Simulation summary

formula  space group  case  theory  Q_Bader(Fe), q = +1 [e]  Q_Bader(Fe), q = 0 [e]  Q_Bader(Fe), q = -1 [e]
Mg3CdTe4  P-43m  Fe on Mg's site, an ordered alloy  r2SCAN+rVV10  0.90  0.81  0.49